SrCa4Te5 (I4/mmm, tetragonal) / r2SCAN+rVV10 and r2SCAN / hole polaron mass: 0.75 m_e
TaV2Ir (P42/mmc), 193Ir Mössbauer spectrum / DFT-r2SCAN / quadrupole splitting (Ir): -1.38 mm/s / field gradient Vzz (Ir): -8.80 ×10²¹ V/m² / field gradient's asymmetry (Ir): 0.30
MnNi2Ir (P4/mmm) / DFT-r2SCAN / field gradient Vzz (Mn): 1.36 ×10²¹ V/m² / quadrupole coupling size (Mn): 10.8 MHz / highest NQR line (Mn): 3.25 MHz
Ti6MnIn2 (P-62m, hexagonal) / DFT-r2SCAN / Curie Weiss temperature: -71 K